Computed values

Compound	Symmetry	Theory	Energy separation between the two highest valence bands [eV]
Rb3K2IO6	#12	r2SCAN	0.00